[mBJ+SOC] Al2Te3 in #109: mean electron mass = 0.45 electron masses
[r²SCAN-L] SnCd3SeTe3 in #160, with the lattice vectors of Mg3SnSeTe3: computed band gap = 0.00 eV
[HSE06] Pd3Ni2 in C2/c, spins ferromagnetic: computed band gap = 0.00 eV
[mBEEF] TiMgTe2 in #194: volume = 23.6 Å³ per atom
[PBEsol] CdK2H4 in #139, with the lattice vectors of K2MgH4: elastic constant C33 = 50.19 GPa, elastic constant C44 = 13.57 GPa, Poisson's ratio (Hill average) = 0.265, longitudinal speed of sound in a polycrystal = 4.271 km/s, transverse speed of sound in a polycrystal = 2.415 km/s, elastic Debye temperature = 322.4 K
[PBEsol] CuPd in #166, pressure: 6 GPa: density of states within about 0.2 eV of the Fermi level = 0.458 states/eV per atom, mean Fermi velocity = 6.545 10⁵ m/s
[rev-vdW-DF2] Ge8H19AlCl2N2 in #4: mean electron mass = 1.50 electron masses
[HSE06] AuAg2 in Immm: density of states within about 0.2 eV of the Fermi level = 0.215 states/eV per atom, mean Fermi velocity = 13.87 10⁵ m/s
[r²SCAN+D3(BJ)] PuOI in P4/nmm (remark: doubtful): density of states within about 0.2 eV of the Fermi level = 0.647 states/eV per atom, spin polarisation near the Fermi level = 100 %
[evGW@r²SCAN] AlNi2Hf2As in #122, -1% axial strain in the [001] direction: computed smallest direct gap = 1.190 eV
[PBEsol] In4NPAs2 in P3m1: energy of formation = 0.00 eV per atom
[HSE06] Ni12V2Si7 in #147: computed band gap = 0.00 eV
[MACE-MPA-0 (machine-learned potential)] Y4AuHg in P4/mmm: bulk modulus = 55 GPa
[r2SCAN] MoCo5 in Cmmm: density of states within about 0.2 eV of the Fermi level = 0.926 states/eV per atom, spin polarisation near the Fermi level = -32.93 %, largest spin moment on one atom = 1.721 μB
[r2SCAN] ZrCoGe in Pnma, -0.5% biaxial strain in the (001) plane: longest distance from Zr to its first shell of neighbours = 3.490 Å, strain normal to the (001) plane = 0.460 %
[rev-vdW-DF2] SnZrTe4 in #36, +1.5% axial strain in the [010] direction (remark: doubtful: the gap is so narrow that the bands may be crossed or inverted): computed smallest direct gap = 0.160 eV